DFT results

- aqueous cleavage of the Si-Cl bond of Si(OSiH3)(OH)2-Cl (a cluster model of SiO2 with leftover Cl) by water (helped by HF), explicit solvation by 3 further H2O, 1 mol dm⁻³ etchant, by an associative mechanism: r²SCAN-D4/SMD//B3LYP-D4 (remark: this method missed its lab check) activation free energy at 25 °C (largest rise from the reactants or any earlier minimum) 41.6 kJ mol⁻¹, log10 k (Eyring, per bond, k in s⁻¹, 25 °C, 1 M etchant) 5.5
- hydroxylated α-cristobalite SiO2(101) (4.9 OH/nm², single silanols), etch step (*O)3SiF + HBr(g) → (*O)2SiBrF + *OH (HBr breaking the Si-O back bond), simulation cell of 1.63 nm²: HSE06-D3(BJ)//r²SCAN+rVV10 with a ωB97M-V cluster correction (remark: r2SCAN+rVV10 missed its lab check on barriers) activation energy from the adsorbed state 1.45 eV, barrier height relative to the separated reactants 1.10 eV, Ea,rev 0.22 eV
- CHNH* → CH* + NH* on Si-terminated PtSi(011) (lattice parameters b < a < c): rev-vdW-DF2 (remark: this method missed its lab check) activation barrier relative to the adsorbed reactant 2.06 eV
- NiAl in Pm-3m, free-standing 0.74 nm thick (111) film, 9 atomic layers, both faces Al-terminated, with 7.1 N atoms/nm² adsorbed in an ordered layer on the top face, 300 K, current along [10-1], by projection on atomic spheres: r²SCAN G_layer/G_total (ballistic, layer 6 from the top, Ni) 25.5 %, G_layer/G_total (ballistic, layer 7 from the top, Al) 2.7 %, G_layer/G_total (ballistic, layer 8 from the top, Ni) 19.9 %, G_layer/G_total (ballistic, layer 9 from the top, Al) 3.7 %
- ligand redistribution VCl4(g) + AlH3(g) → VHCl3(g) + AlH2Cl(g): r²SCAN-D4//ωB97X-D3(BJ) (remark: not checked against measurements) ΔHr(T = 298 K) -17.8 kJ mol⁻¹
- gaseous WF6, name: tungsten hexafluoride: B2GP-PLYP-D3(BJ)//ωB97X-D3(BJ) (remark: not checked against measurements) IP_ad 13.80 eV, E(neutral) − E(anion) with both at the neutral equilibrium geometry 2.47 eV, EA (adiabatic) 3.02 eV, vertical photodetachment energy of the anion 3.51 eV
- amorphous mixed oxide of indium, gallium and zinc in the atomic proportions 1:1:2, Zn atom (bonded to 4 O; 3.39 Å from the defect) at an O vacancy holding one H (charge +1; as H on metal; the missing O was bonded to 1 In, 1 Ga and 2 Zn; nearest metals Zn at 1.6 Å, In at 2.0 Å, Ga at 2.5 Å, Zn at 3.1 Å and Zn at 3.3 Å): r²SCAN (remark: such values missed their lab check; a learned potential made the glass; includes a lasting rearrangement of the glass) electric quadrupole interaction constant C_Q(⁶⁷Zn) 25.1 MHz, EFG tensor asymmetry 0.10
- Ru(0001), with a full layer of H in fcc hollows, C atom (in CHF; bonded to H and F, and to 2 Ru of the surface) of reacted CF (turned into CHF (with H from the slab, on Ru)), coverage 0.99 per nm²: PBEsol ΔSCF on r²SCAN+rVV10 geometries (remark: not checked against measurements; other products may be lower) XPS chemical shift of C 1s vs. C bonded to 4 H in CH4(g) (adsorbate-free surface work function added) -0.88 eV